Formula; Space group; Method; Energy of mixing from Ba4IrS6 and Sr4IrS6 in the R-3c structure [meV/atom]
Ba2Sr2IrS6; R32; AM05; 16.67